Simulation summary

With TASK, we obtain for K incorporated on the Sr sublattice in CCsFO3Sr [Amm2, No. 38] (1-in-4 replacement) a total spin magnetic moment of the cell of 0.998 μB and a maximum atom-resolved spin moment of 0.114 μB.
With LDA, we obtain for a neutral As vacancy (site 1 of 2) in ordered GaP0.5As0.5 [Pmc21, No. 26] (32-atom supercell) (remark: doubtful) a total spin magnetic moment of the cell of 0.279 μB and a maximum atom-resolved spin moment of 0.026 μB.
Calculations on Mo incorporated on the Cu sublattice in CuBC4N4 (copper(I) tetracyanoborate) [P-43m, No. 215] (1-in-4 replacement) with BLYP+U yield a total spin magnetic moment of the cell of 0.997 μB and a maximum atom-resolved spin moment of 0.401 μB.
Calculations on a neutral Zn interstitial in Zn4SeTe3 [P3m1] (32-atom cell) with TASK yield a total spin magnetic moment of the cell of 0.000 μB and a maximum atom-resolved spin moment of 0.000 μB.